alpha-Al2O3 (space group R-3c), N on O's site next to Y on Al's site, charge 0, spin 1/2, about C1 symmetry, nucleus: N with 3 Al at 1.88 to 1.99 Å and 1 Y at 2.31 Å, part of the defect and with the most spin by DD-PBE0 on HSE06 geometries → isotropic hyperfine parameter A_iso of ¹⁴N 22.7 MHz, dipolar hyperfine coupling T of ¹⁴N (A∥ = A_iso + 2T) 39.0 MHz, CQ(¹⁴N) 6.16 MHz, ∫(ρ↑ − ρ↓) dV over the atom's Voronoi cell 0.852 electrons
AlN, (Zr_Al–Va_Al) defect complex, charge 0, spin 1, about Cs symmetry, nucleus: N with 4 Al at 1.89 to 1.90 Å, 2.89 Å from the atom with the most spin, mean of 2 alike by HSE06 → isotropic hyperfine parameter A_iso of ¹⁴N 2.08 MHz, dipolar hyperfine coupling T of ¹⁴N (A∥ = A_iso + 2T) 1.11 MHz, CQ(¹⁴N) -0.03 MHz, ∫(ρ↑ − ρ↓) dV over the atom's Voronoi cell 0.037 electrons, l = 0 projected spin population in the atom's PAW sphere 0.002 electrons, integrated p spin density inside the atomic PAW sphere 0.028 electrons
cubic BN (space group F-43m), (Si_B–Va_B) defect complex, charge 0, spin 1, about Cs symmetry, nucleus: N with 3 B at 1.52 to 1.53 Å, with the most spin by DD-PBE0 on HSE06 geometries → isotropic hyperfine parameter A_iso of ¹⁴N 25.4 MHz, dipolar hyperfine coupling T of ¹⁴N (A∥ = A_iso + 2T) 18.0 MHz, CQ(¹⁴N) 2.65 MHz, ∫(ρ↑ − ρ↓) dV over the atom's Voronoi cell 0.674 electrons
baddeleyite-type HfO2, (In_Hf–N_O) defect complex, charge -1, spin 1/2, on the O site with 3 Hf at a mean 2.08 Å, about C1 symmetry, nucleus: N with 2 Hf at 2.10 to 2.16 Å and 1 In at 2.11 Å, part of the defect and with the most spin by r2SCAN on HSE06 geometries (remark: this charge is never the stable one; in a test radical the isotropic part was over 25% off the all-electron value) → isotropic hyperfine parameter A_iso of ¹⁴N 45.6 MHz, dipolar hyperfine coupling T of ¹⁴N (A∥ = A_iso + 2T) 37.8 MHz
β-Si3N4, Re_Si, charge +2, spin 1/2, about Cs symmetry, nucleus: N with 2 Si at 1.77 to 1.79 Å and 1 Re at 1.85 Å, 1.85 Å from the atom with the most spin by HSE06 → isotropic hyperfine parameter A_iso of ¹⁴N -4.24 MHz, dipolar hyperfine coupling T of ¹⁴N (A∥ = A_iso + 2T) 2.26 MHz, CQ(¹⁴N) 0.83 MHz, EFG asymmetry parameter η 0.20, ∫(ρ↑ − ρ↓) dV over the atom's Voronoi cell 0.021 electrons, l = 0 projected spin population in the atom's PAW sphere -0.001 electrons
wurtzite GaN (space group P63mc), Be on Ga's site next to a vacancy of N, charge +1, spin 1/2, about C3v symmetry, nucleus: N with 4 Ga at 1.90 to 1.98 Å, 1.9 Å from the atom with the most spin, mean of 6 alike by r2SCAN on HSE06 geometries (remark: this charge is never the stable one; in a test radical the isotropic part was over 25% off the all-electron value) → isotropic hyperfine parameter A_iso of ¹⁴N 5.12 MHz, dipolar hyperfine coupling T of ¹⁴N (A∥ = A_iso + 2T) 1.39 MHz
wurtzite ZnO (space group P63mc), Ga on Zn's site next to N on O's site, charge +1, spin 1/2, about Cs symmetry, nucleus: N with 1 Ga at 1.89 Å and 3 Zn at 1.99 to 2.15 Å, part of the defect and with the most spin by r2SCAN on HSE06 geometries (remark: in a test radical the isotropic part was over 25% off the all-electron value) → isotropic hyperfine parameter A_iso of ¹⁴N 40.6 MHz, dipolar hyperfine coupling T of ¹⁴N (A∥ = A_iso + 2T) 28.6 MHz
ZrSiO4 (space group I41/amd), N on O's site next to P on Si's site, charge -1, spin 1/2, about C1 symmetry, nucleus: N with 1 P at 1.56 Å and 2 Zr at 2.11 to 2.21 Å, part of the defect, 4.37 Å from the atom with the most spin by HSE06 (remark: this charge is never the stable one) → isotropic hyperfine parameter A_iso of ¹⁴N 0.58 MHz, dipolar hyperfine coupling T of ¹⁴N (A∥ = A_iso + 2T) 0.07 MHz, CQ(¹⁴N) 1.46 MHz, EFG asymmetry parameter η 0.03, ∫(ρ↑ − ρ↓) dV over the atom's Voronoi cell 0.001 electrons
baddeleyite (ZrO2), (La_Zr–N_O) defect complex, charge +1, spin 1/2, on the O site with 3 Zr at a mean 2.09 Å, about C1 symmetry, nucleus: N with 1 O at 1.38 Å, 2 Zr at 2.18 to 2.31 Å and 1 La at 2.94 Å, part of the defect and with the most spin by PBEsol on HSE06 geometries → isotropic hyperfine parameter A_iso of ¹⁴N 19.7 MHz, dipolar hyperfine coupling T of ¹⁴N (A∥ = A_iso + 2T) 35.0 MHz, CQ(¹⁴N) -6.14 MHz, ∫(ρ↑ − ρ↓) dV over the atom's Voronoi cell 0.693 electrons
GaAs, (N_As–H_i) defect complex, charge 0, spin 1/2, about C3v symmetry, nucleus: N with 1 H at 1.04 Å and 3 Ga at 2.05 Å, part of the defect, 3.23 Å from the atom with the most spin by r2SCAN on HSE06 geometries (remark: in a test radical the isotropic part was over 25% off the all-electron value) → isotropic hyperfine parameter A_iso of ¹⁴N 50.0 MHz, dipolar hyperfine coupling T of ¹⁴N (A∥ = A_iso + 2T) 3.86 MHz